DFT results

DFT-PBE predicts that 2H-SiC (+0.75% biaxial strain in the (0001) plane) has a hole mass (harmonic mean over directions) of 0.595 m_e, an energy relative to the unstrained cell of 2.085 meV/atom and a mean in-plane stress, positive in tension of 4.227 GPa. Experiment gives unstrained SiC (4H, P63mc) a hole mass of 1 m_e (density-of-states).

DFT-PBEsol gives ordered SnZr₀.₅Ti₀.₅O₃ (space group P4mm) a hole mass (harmonic mean over directions) of 0.523 m_e.

DFT-PBE predicts that Al₃PAs₂ (space group Imm2) has a hole mass (harmonic mean over directions) of 0.267 m_e, a shear modulus (Hill average) of 41.93 GPa, a Young's modulus (Hill average) of 105.4 GPa, a Poisson's ratio (Hill average) of 0.257 and a Vickers hardness (empirical estimate) of 6.332 GPa.

DFT-PBEsol predicts that ordered K₀.₅Li₀.₅O₄I (space group R3̄m) (at 5 GPa) (remark: doubtful) has a hole mass (harmonic mean over directions) of 2.081 m_e.

PBE+D3(BJ) gives HfSSe (space group R3m) (+2% uniaxial strain along [1-100]) a hole mass (harmonic mean over directions) of 0.348 m_e.

DFT (r2SCAN) gives Sr₃ZrTi₂O₉ (space group P4/mmm) (+2% biaxial strain in the (110) plane) (remark: doubtful) a hole mass (harmonic mean over directions) of 1.724 m_e.

DFT (r2SCAN) predicts that BaPbZr₂O₆ (space group I4̄2m) has a hole mass (harmonic mean over directions) of 1.217 m_e.

DFT (r2SCAN) predicts that ordered ZnSe₀.₈Te₀.₂ (space group I4̄m2) (+4.5% shear strain between [110] and [001]) has a hole mass (harmonic mean over directions) of 0.305 m_e, an energy relative to the unstrained cell of 5.900 meV/atom and a shear stress of 1.786 GPa.

DFT-PBE gives K₄AgAuBi₂ (space group C2/m) (-1% biaxial strain in the (100) plane) a hole mass (harmonic mean over directions) of 1.175 m_e, an energy relative to the unstrained cell of 0.622 meV/atom and a mean in-plane stress, positive in tension of -0.235 GPa.

DFT-PBE gives KBiO₂ (space group R3̄m) a hole mass (harmonic mean over directions) of 2.198 m_e.

DFT-PBE gives GeSi₆C₇ (space group R3m) (+1% uniaxial strain along [11-20], other dimensions held) a hole mass (harmonic mean over directions) of 0.597 m_e, an energy relative to the unstrained cell of 1.538 meV/atom and a uniaxial stress, positive in tension of 4.548 GPa.

DFT-PBE gives Pb₂SnTiO₆ (space group P4/mmm) a hole mass (harmonic mean over directions) of 0.473 m_e.

DFT-PBE gives Li₂NbAsO₆ (space group R3) (remark: doubtful) a hole mass (harmonic mean over directions) of 3.364 m_e.

DFT-PBE gives InScSi₂O₇ (space group C2) (remark: doubtful) a hole mass (harmonic mean over directions) of 2.434 m_e.

r2SCAN+D3(BJ) gives ordered Na₂S₀.₅Se₀.₅ (space group P4/mmm) (+1% biaxial strain in the (001) plane) (remark: doubtful) a hole mass (harmonic mean over directions) of 0.970 m_e.

DFT (r2SCAN) predicts that α-quartz SiO2 (space group P3121) (-0.75% biaxial strain in the (0001) plane) (remark: doubtful) has a hole mass (harmonic mean over directions) of 3.382 m_e.

DFT (r2SCAN) gives TiSiO₄ (space group P2) (+1.5% shear strain between [100] and [001]) (remark: doubtful) a hole mass (harmonic mean over directions) of 2.306 m_e.

rev-vdW-DF2 gives h-BN (space group P6₃/mmc) (+0.5% biaxial strain in the (0001) plane) (remark: doubtful) a hole mass (harmonic mean over directions) of 0.959 m_e.

DFT-PBE gives ordered InTe₀.₅S₀.₅ (space group Fdd2) a hole mass (harmonic mean over directions) of 0.529 m_e and an energy relative to the Pmn21 order of -10.76 meV/atom.

optB88-vdW gives ordered Sn₀.₂₅Ge₀.₂₅Si₀.₅O₂ (space group Imm2) (+1.5% uniaxial strain along [010], other dimensions held) a hole mass (harmonic mean over directions) of 1.518 m_e, an energy relative to the unstrained cell of 2.651 meV/atom and a uniaxial stress, positive in tension of 5.734 GPa.

DFT-PBE predicts that GaAl₂As₃ (space group Imm2) has a hole mass (harmonic mean over directions) of 0.187 m_e.

DFT-PBE gives Sn2GeSeTe2 (space group P3m1) (+4.5% shear strain between [1-100] and [0001]) (remark: doubtful: the gap is so narrow that the bands may be inverted) a hole mass (harmonic mean over directions) of 0.148 m_e.

DFT-PBE gives Sc₃SbSeTe₅ (space group Cm) a hole mass (harmonic mean over directions) of 0.371 m_e.

revPBE predicts that La₃AgAu₂O₆ (space group C2/m) (remark: doubtful) has a hole mass (harmonic mean over directions) of 1.671 m_e.